First-principles data

Compound, Symmetry, Method, Heat of formation [eV atom⁻¹]
TaW, Cmmm, DFT-r2SCAN, -0.06
Ti3Nb13, Pm-3m, DFT-r2SCAN, 0.03
ordered Mg₀.₄Cd₀.₂Zn₀.₄Se, Imm2, DFT-r2SCAN, -1.07
Na₂MnCr₂O₆, C2/m, r2SCAN+U, -2.20
La2CuO4, Cmce, DFT-r2SCAN, -2.81
Sc₉Al₃O₂, P3̄m1, r2SCAN+rVV10, -1.21
RbScW₂O₈, P3̄m1, DFT-r2SCAN, -2.70
TlBS₂, R3̄m, r2SCAN+rVV10, -0.56